Simulation summary

When the mean line of the regular Ge atoms inside the Ge in a stack of (110)Ge/GeO2 structure is calculated with HSE06 ΔSCF (remark: one small model of the interface), the difference of the Ge 2p binding energy from that of gaseous GeH4 (the solid's counted from the valence band maximum of Ge, and the gas's from the vacuum level) is -7.54 eV.